Calculated properties

Formula	Case	Functional	Remark	Segregation energy from its most stable site in bulk Mo (negative if bound) [eV]
interstitial carbon at the asymmetric Σ27 grain boundary (1 -4 1)/(-11 -4 5) in body-centred cubic molybdenum (35.4° misorientation)	ML-potential energy ranking 21 of 67 (1 = lowest energy), solute loading 0.79 atoms per nm²	DFT (PBEsol)	not checked against measurements	-1.53